DFT results

compound	system	functional	remark	result
parallel bilayer of MgBr2 on GaSe in AbbA AbC stacking	sites lettered from the bottom, anions in capitals, strained to a common lattice	rev-vdW-DF2	not checked against measurements	electrostatic potential offset between vacuum plateaus (top minus bottom) 46.5 mV
AbC AcB structure of the antiparallel (AP) bilayer with CdCl2 above HfSe2	sites lettered from the bottom, anions in capitals, strained to a common lattice	rev-vdW-DF2	not checked against measurements	electrostatic potential offset between vacuum plateaus (top minus bottom) 57.0 mV; interlayer C-mode frequency (rigid-layer approximation) 14.7 cm^-1; wavenumber of the rigid-layer breathing mode 29.4 cm^-1
a bilayer of ZrSSe (Se-Zr-S from the bottom) on ZrS2 in AbC BaC stacking	sites lettered from the bottom, anions in capitals, strained to a common lattice	optB86b-vdW	not checked against measurements	electrostatic potential offset between vacuum plateaus (top minus bottom) -52.7 mV; interlayer C-mode frequency (rigid-layer approximation) 15.5 cm^-1; wavenumber of the rigid-layer breathing mode 36.6 cm^-1
a bilayer of GaSe-type GaInSe2 (Se-Ga-In-Se from the bottom) on ZrSe2 in AbC AbbA stacking	sites lettered from the bottom, anions in capitals, strained to a common lattice	HSE06-D3(BJ) on r2SCAN+rVV10 geometries	not checked against measurements	electrostatic potential offset between vacuum plateaus (top minus bottom) -275.5 mV
bilayer of HfSSe (S-Hf-Se from the bottom) in AbC AbC stacking	sites lettered from the bottom, anions in capitals	r2SCAN+rVV10	not checked against measurements	electrostatic potential offset between vacuum plateaus (top minus bottom) -81.0 mV; interlayer electron transfer (bottom to top) -0.36 ×10¹² cm⁻²
double-layer MoSSe with AbA BcB stacking order and Se-terminated outer surfaces (planes Se, Mo, S, S, Mo, Se)	under a vertical pressure of 8 GPa, sites lettered from the bottom, anions in capitals	HSE06-D3(BJ) on r2SCAN+rVV10 geometries	not checked against measurements	electrostatic potential offset between vacuum plateaus (top minus bottom) -149.6 mV
SnSSe (Se-Sn-S from the top) on ZrS2 in the AbC BcA stacking	sites lettered from the bottom, anions in capitals, strained to a common lattice	rev-vdW-DF2	not checked against measurements	electrostatic potential offset between vacuum plateaus (top minus bottom) 253.0 mV; interlayer C-mode frequency (rigid-layer approximation) 13.9 cm^-1; wavenumber of the rigid-layer breathing mode 33.9 cm^-1
bilayer of ZrSSe (S-Zr-Se from the bottom) in AbC AbC stacking	sites lettered from the bottom, anions in capitals	optB86b-vdW	not checked against measurements	electrostatic potential offset between vacuum plateaus (top minus bottom) -43.7 mV; interlayer C-mode frequency (rigid-layer approximation) 19.1 cm^-1; wavenumber of the rigid-layer breathing mode 36.5 cm^-1
untwisted (0°) bilayer of CdCl2 atop SnSe2 with the bottom-to-top stacking sequence AbC BcA	sites lettered from the bottom, anions in capitals, strained to a common lattice	optB86b-vdW	not checked against measurements	electrostatic potential offset between vacuum plateaus (top minus bottom) 56.8 mV; interlayer C-mode frequency (rigid-layer approximation) 14.3 cm^-1; wavenumber of the rigid-layer breathing mode 28.8 cm^-1
AbbA BccB-stacked GaSe-type Ga2SeTe bilayer, upper layer Se-Ga-Ga-Te and lower layer Te-Ga-Ga-Se from the bottom	sites lettered from the bottom, anions in capitals	HSE06-D3(BJ) on r2SCAN+rVV10 geometries	not checked against measurements	electrostatic potential offset between vacuum plateaus (top minus bottom) -5.8 mV
monolayer PtSSe on monolayer PtSe2, S-Pt-Se from the bottom, in AbC AbC stacking	sites lettered from the bottom, anions in capitals, strained to a common lattice	rev-vdW-DF2	not checked against measurements	electrostatic potential offset between vacuum plateaus (top minus bottom) 394.0 mV; interlayer C-mode frequency (rigid-layer approximation) 29.3 cm^-1; wavenumber of the rigid-layer breathing mode 29.0 cm^-1
SnSSe over PtSe2 (Se, Sn and S planes from the bottom up) at the AbC AcB/AbC BaC midpoint stacking	sites lettered from the bottom, anions in capitals, strained to a common lattice	HSE06-D3(BJ) on r2SCAN+rVV10 geometries	not checked against measurements	electrostatic potential offset between vacuum plateaus (top minus bottom) -235.4 mV
bilayer of GaSe-type Ga2SSe (Se-Ga-Ga-S from the bottom) on GaSe in AbbA AbbA stacking	sites lettered from the bottom, anions in capitals, strained to a common lattice	rev-vdW-DF2	not checked against measurements	electrostatic potential offset between vacuum plateaus (top minus bottom) -265.4 mV
double-layer WSSe with AbA BcB stacking order and Se-terminated outer surfaces (planes Se, W, S, S, W, Se)	at +4% biaxial strain, sites lettered from the bottom, anions in capitals	optB86b-vdW	not checked against measurements	electrostatic potential offset between vacuum plateaus (top minus bottom) -79.3 mV; interlayer C-mode frequency (rigid-layer approximation) 16.6 cm^-1; wavenumber of the rigid-layer breathing mode 28.3 cm^-1; VB1–VB2 splitting at K 84 meV; avg. ESP at upper-layer atoms minus avg. ESP at lower-layer atoms -79.2 mV
AbbA/AcB-stacked SnSSe over GaSe (Se, Sn and S planes from the bottom up)	sites lettered from the bottom, anions in capitals, strained to a common lattice	rev-vdW-DF2	not checked against measurements	electrostatic potential offset between vacuum plateaus (top minus bottom) -390.3 mV
6-layer WS2 in the AbA–BcB–CaC–AbA–CaC–BcB stacking order (bottom to top)	sites lettered from the bottom, anions in capitals	HSE06-D3(BJ) on r2SCAN+rVV10 geometries	not checked against measurements	electrostatic potential offset between vacuum plateaus (top minus bottom) -49.6 mV; out-of-plane polarization P_2D (positive upward) -0.439 pC/m
bilayer of H-MoSTe (Te-Mo-S from the bottom) on H-MoSTe (S-Mo-Te from the bottom) in AbA BcB stacking	sites lettered from the bottom, anions in capitals	optB86b-vdW	not checked against measurements	electrostatic potential offset between vacuum plateaus (top minus bottom) -20.4 mV; interlayer C-mode frequency (rigid-layer approximation) 16.0 cm^-1; wavenumber of the rigid-layer breathing mode 27.5 cm^-1; VB1–VB2 splitting at K 36 meV; avg. ESP at upper-layer atoms minus avg. ESP at lower-layer atoms -15.7 mV
parallel bilayer of H-WTe2 on GaS midway between AbbA BcB and AbbA CaC stacking	sites lettered from the bottom, anions in capitals, strained to a common lattice	optB86b-vdW	not checked against measurements	electrostatic potential offset between vacuum plateaus (top minus bottom) 11.8 mV
antiparallel bilayer of CdI2-type ZnBr2 on ZrS2 midway between AbC AcB and AbC BaC stacking	sites lettered from the bottom, anions in capitals, strained to a common lattice	rev-vdW-DF2	not checked against measurements	electrostatic potential offset between vacuum plateaus (top minus bottom) 103.2 mV
PtSSe over SnS2 (Se, Pt and S planes from the bottom up) at the AbC AcB/AbC BaC midpoint stacking	sites lettered from the bottom, anions in capitals, strained to a common lattice	rev-vdW-DF2	not checked against measurements	electrostatic potential offset between vacuum plateaus (top minus bottom) -724.0 mV
bilayer of BiTeCl (Cl-Bi-Te from the bottom) on BiTeCl (Te-Bi-Cl from the bottom) in AbC AcB stacking	sites lettered from the bottom, anions in capitals	optB86b-vdW	not checked against measurements	electrostatic potential offset between vacuum plateaus (top minus bottom) -44.2 mV; interlayer C-mode frequency (rigid-layer approximation) 15.0 cm^-1; wavenumber of the rigid-layer breathing mode 23.3 cm^-1; avg. ESP at upper-layer atoms minus avg. ESP at lower-layer atoms -45.4 mV
a parallel bilayer of GaSe-type InS on ZrSe2 in AbC BccB stacking	sites lettered from the bottom, anions in capitals, strained to a common lattice	optB86b-vdW	not checked against measurements	electrostatic potential offset between vacuum plateaus (top minus bottom) -51.9 mV; interlayer C-mode frequency (rigid-layer approximation) 11.6 cm^-1; wavenumber of the rigid-layer breathing mode 29.0 cm^-1